Calculated properties

intermediate complex in the ligand exchange MoF$_{6}$ + TiCl$_{4}$ → MoClF$_{5}$ + TiCl$_{3}$F in the gas phase, S = 0, new bonds formed and old bonds not yet broken | PBE0-D3(BJ)//ωB97X-D3(BJ) (remark: not checked against measurements) | enthalpy at 298 K relative to the separated reactants: 43.4 kJ/mol
SiI$_{3}$* → SiI$_{2}$* + I* step on the Si-terminated RhSi(011) slab (MnP prototype, axes b < a < c) | harmonic transition-state theory on RPBE//rev-vdW-DF2 (remark: no saddle, as the path falls straight to the products; a reactant or product has no intact minimum) | log10 of the backward rate constant in s⁻¹ (300 °C, per site at unit coverages): 9.6
wurtzite gallium nitride in P6$_{3}$mc, Li interstitial ($\mathrm{Li_{i}}$), minimum-energy configuration at every charge state | DFT-r2SCAN (remark: not checked against measurements) | relaxation volume (charge +1, Fermi level at the valence band top): 5.3 Å³ | relaxation volume (charge +1, Fermi level at the conduction band bottom): 11.0 Å³ | slope of the formation energy with tensile biaxial strain in the (001) plane (charge +1, Fermi level at the valence band top): -133 meV/% | slope of the formation energy with tensile strain under uniaxial stress along [100] (charge +1, Fermi level at the valence band top): -45 meV/%
tetragonal P42/nmc phase of ZrO$_{2}$ with Si on 6.25% of the cation sublattice and charge-uncompensated vacancies on 3.12% of the O sublattice, zero external stress, random alloy modelled by one Zr$_{30}$Si$_{2}$O$_{62}$ SQS | r2SCAN+rVV10 (remark: not checked against measurements) | Hill bulk modulus: 184 GPa | Hill shear modulus: 53 GPa
non-crystalline Al$_{2}$O$_{3}$ with 7.2 surface OH groups per square nanometer, reaction O-H* + HfI4 → O-HfI3* + HI, lateral cell area 1.11 nm², under 10 Pa of gas | transition-state theory on HSE06-D3(BJ)//r2SCAN+rVV10 (remark: not checked against measurements; one patch of a glass that a learned potential made; other bonds change too; the slab has a lower form) | Arrhenius activation energy of desorption of the gaseous product (250 °C): 0.54 eV | log10 of the rate constant of desorption of the gaseous product in s⁻¹ (250 °C): 9.8
the aqueous cleavage of the Si-O bond of Si(CH3)(OH)2-OSiH3 (a cluster model of a low-k organosilicate) by HF with H3PO4, 3 further explicit waters, etchant at 1 mol/L, its parts already together, associative path | r2SCAN-D4/SMD//B3LYP-D4 (remark: this method missed its lab check) | Gibbs energy barrier at 25 °C (largest rise from the reactants or any minimum reached first): 56.9 kJ/mol | log10 of the Eyring rate per bond in s⁻¹ (25 °C, 1 mol/L of preassociated etchant): 2.8
Si(100)-(2×1) with two H atoms per dimer, one at each end, surface Si atom (bonded to H and 2 Si, and to C of the adsorbate; 0.1 Å above the adsorbate-free surface's top heavy atom) beside reacted acetic acid (inserted into a surface Si-Si bond), adsorbed at an areal density of 0.85/nm² | PBEsol ΔSCF on r2SCAN+rVV10 geometries (remark: other products may be lower) | core-level Si 2p3/2 binding energy (from the vacuum level of the adsorbate-free surface, calibrated to one measured line): 104.37 eV | core-level Si 2p3/2 binding-energy shift (relative to the substrate's own line): 0.38 eV
the reaction CHCHC* → CHC* + CH* on Si-terminated tetragonal WSi2(112) | RPBE//rev-vdW-DF2 (remark: a much lower path may exist) | activation barrier from the adsorbed reactant: 2.45 eV
nickel monosilicide (NiSi) in Pnma, Ir atom occupying a Ni lattice site (IrNi) | PBEsol + defect scattering theory (remark: not checked against measurements) | residual resistivity in the dilute limit (averaged over directions): 5.18 μΩ cm per at.%
gaseous Co(SiH3)(acac), acac: acetylacetonate | ωB97X-D3(BJ) | dipole moment: 5.49 D
N in place of one Pt atom in the top plane of the Pt(111) surface, N relaxes off the site | rev-vdW-DF2 (remark: this method missed its lab check on pure metals; metastable, as a structure with a displaced host atom lies lower) | substitution energy (N taken from gaseous NH3 minus 3/2 H2, Pt returned to solid Pt): 2.39 eV | segregation energy (from the like site 4.6 Å deep, negative if this site is favored): -0.92 eV
the reaction Ru(PhEt)(chd)* + O* → Ru(cyclo[C(CH2CH2)CHCHCHCHCH])(chd)* + OH* on Ru(10-15), PhEt: ethylbenzene, chd: 1,3-cyclohexadiene | RPBE//rev-vdW-DF2 (remark: a bond is so stretched that an adsorbate may be little more than its pieces; the barrier may be far too high, as the path may not begin at the reactant's lowest pose) | activation barrier from the separately adsorbed reactants: 2.50 eV